First-principles data

CuPt-ordered InGaP<sub>2</sub>, at 300 K | r²SCAN | lattice thermal conductivity 45 W/(m K) | isotopically pure lattice thermal conductivity 46 W/(m K) | lattice thermal conductivity in 100 nm grains 14 W/(m K) | lattice thermal diffusivity 28 mm²/s | isochoric heat capacity 1.61 MJ/(m³ K) | heat capacity weighted anharmonic linewidth percent of frequency 0.49
ZnScInS4 (Imma), at 600 K | r²SCAN | lattice thermal conductivity (a) 2.9 W/(m K) | lattice thermal conductivity (b) 2.5 W/(m K) | lattice thermal conductivity (c) 2.6 W/(m K)
V2C (Pbcn), at 600 K | r²SCAN (remark: metallic, and in good metals electrons carry most of the heat; by r2SCAN, their part is 15 W/(m K) at 300 K; the lattice part leaves out scattering by electrons, so may be too high) | lattice thermal conductivity (a) 23 W/(m K) | lattice thermal conductivity (b) 20 W/(m K) | lattice thermal conductivity (c) 25 W/(m K)
triclinic Mn<sub>2</sub>FeGaO<sub>6</sub> (P1), at 300 K | r²SCAN+U | lattice thermal conductivity (a) 7.6 W/(m K) | lattice thermal conductivity (b) 7.6 W/(m K) | lattice thermal conductivity (c) 8.5 W/(m K)
9R-BaSiO<sub>3</sub>, at 300 K | r²SCAN | lattice thermal conductivity 4.2 W/(m K) | isotopically pure lattice thermal conductivity 4.2 W/(m K) | lattice thermal conductivity in 100 nm grains 3.2 W/(m K) | lattice thermal diffusivity 1.6 mm²/s | isochoric heat capacity 2.55 MJ/(m³ K) | heat capacity weighted anharmonic linewidth percent of frequency 5.4
rhombohedral GaGeS (R-3m), at 300 K | r²SCAN+rVV10 | lattice thermal conductivity 16 W/(m K) | isotopically pure lattice thermal conductivity 17 W/(m K) | lattice thermal conductivity in 100 nm grains 8.4 W/(m K) | lattice thermal diffusivity 9.2 mm²/s | isochoric heat capacity 1.70 MJ/(m³ K) | heat capacity weighted anharmonic linewidth percent of frequency 0.62
rhombohedral Sr<sub>7</sub>Zr(BO<sub>3</sub>)<sub>6</sub> (R-3), at 300 K | r²SCAN | lattice thermal conductivity (a) 0.99 W/(m K) | lattice thermal conductivity (b) 0.99 W/(m K) | lattice thermal conductivity (c) 1.3 W/(m K)
Ga5As3Se3 (Pmm2), at 300 K | r²SCAN+rVV10 | lattice thermal conductivity (a) 15 W/(m K) | lattice thermal conductivity (b) 6.4 W/(m K) | lattice thermal conductivity (c) 8.6 W/(m K)
hexagonal tungsten bronze FeF<sub>3</sub>, at 600 K | r²SCAN+U | lattice thermal conductivity (a) 1.9 W/(m K) | lattice thermal conductivity (b) 1.8 W/(m K) | lattice thermal conductivity (c) 2.4 W/(m K)
orthorhombic MgNiSiO<sub>4</sub> (Pnma), at 600 K | r²SCAN+U | lattice thermal conductivity (a) 3.3 W/(m K) | lattice thermal conductivity (b) 6.1 W/(m K) | lattice thermal conductivity (c) 7.0 W/(m K)
monoclinic DyNbO<sub>4</sub> (C2/c), at 300 K | r²SCAN | lattice thermal conductivity (a) 5.4 W/(m K) | lattice thermal conductivity (b) 4.1 W/(m K) | lattice thermal conductivity (c) 5.4 W/(m K)
tetragonal Ag<sub>2</sub>ScGaS<sub>4</sub> (I-4), at 300 K | r²SCAN | lattice thermal conductivity 0.63 W/(m K) | isotopically pure lattice thermal conductivity 0.64 W/(m K) | lattice thermal conductivity in 100 nm grains 0.55 W/(m K) | lattice thermal diffusivity 0.38 mm²/s | isochoric heat capacity 1.65 MJ/(m³ K) | heat capacity weighted anharmonic linewidth percent of frequency 5.5
monoclinic PdP<sub>2</sub> (C2/c), at 300 K | r²SCAN | lattice thermal conductivity 41 W/(m K) | isotopically pure lattice thermal conductivity 44 W/(m K) | lattice thermal conductivity in 100 nm grains 16 W/(m K) | lattice thermal diffusivity 20 mm²/s | isochoric heat capacity 2.07 MJ/(m³ K) | heat capacity weighted anharmonic linewidth percent of frequency 0.33
orthorhombic Ca<sub>2</sub>MgAsP (Cmc2<sub>1</sub>), at 600 K | r²SCAN | lattice thermal conductivity (a) 2.3 W/(m K) | lattice thermal conductivity (b) 1.4 W/(m K) | lattice thermal conductivity (c) 1.7 W/(m K)
ordered inverse spinel Mg<sub>2</sub>MnO<sub>4</sub>, at 600 K | r²SCAN+U | lattice thermal conductivity (a) 11 W/(m K) | lattice thermal conductivity (b) 11 W/(m K) | lattice thermal conductivity (c) 12 W/(m K)
LaMnOTe2 (C2/m), at 300 K | r²SCAN (remark: metallic, and in good metals electrons carry most of the heat; the lattice part leaves out scattering by electrons, so may be too high) | lattice thermal conductivity 2.0 W/(m K) | isotopically pure lattice thermal conductivity 2.1 W/(m K) | lattice thermal conductivity in 100 nm grains 1.7 W/(m K) | lattice thermal diffusivity 1.2 mm²/s | isochoric heat capacity 1.66 MJ/(m³ K) | heat capacity weighted anharmonic linewidth percent of frequency 4.1
AlTaO4 (P21/c), at 600 K | r²SCAN | lattice thermal conductivity (a) 3.9 W/(m K) | lattice thermal conductivity (b) 3.9 W/(m K) | lattice thermal conductivity (c) 5.3 W/(m K)
MgZnS2 (Cm), at 300 K | r²SCAN | lattice thermal conductivity (a) 14 W/(m K) | lattice thermal conductivity (b) 16 W/(m K) | lattice thermal conductivity (c) 12 W/(m K)
monoclinic Zr<sub>2</sub>SeS<sub>3</sub> (C2/m), at 300 K | r²SCAN+rVV10 | lattice thermal conductivity (a) 5.0 W/(m K) | lattice thermal conductivity (b) 11 W/(m K) | lattice thermal conductivity (c) 9.8 W/(m K)
orthorhombic LiMnO<sub>4</sub> (Cmcm), at 300 K | r²SCAN | lattice thermal conductivity (a) 2.4 W/(m K) | lattice thermal conductivity (b) 1.6 W/(m K) | lattice thermal conductivity (c) 1.2 W/(m K)
tetragonal MgInGaTe<sub>4</sub> (I-4), at 600 K | r²SCAN+rVV10 | lattice thermal conductivity 1.6 W/(m K) | isotopically pure lattice thermal conductivity 1.6 W/(m K) | lattice thermal conductivity in 100 nm grains 1.1 W/(m K) | lattice thermal diffusivity 1.3 mm²/s | isochoric heat capacity 1.23 MJ/(m³ K) | heat capacity weighted anharmonic linewidth percent of frequency 2.7
rhombohedral MgNiF<sub>6</sub> (R-3), at 600 K | r²SCAN+U | lattice thermal conductivity (a) 4.3 W/(m K) | lattice thermal conductivity (b) 4.3 W/(m K) | lattice thermal conductivity (c) 5.7 W/(m K)
orthorhombic BaSrMgAs<sub>2</sub> (Cmc2<sub>1</sub>), at 600 K | r²SCAN+rVV10 | lattice thermal conductivity 1.3 W/(m K) | isotopically pure lattice thermal conductivity 1.3 W/(m K) | lattice thermal conductivity in 100 nm grains 1.0 W/(m K) | lattice thermal diffusivity 0.94 mm²/s | isochoric heat capacity 1.36 MJ/(m³ K) | heat capacity weighted anharmonic linewidth percent of frequency 3.3
SmMoO4F (P21/c), at 300 K | r²SCAN | lattice thermal conductivity (a) 2.1 W/(m K) | lattice thermal conductivity (b) 1.8 W/(m K) | lattice thermal conductivity (c) 2.4 W/(m K)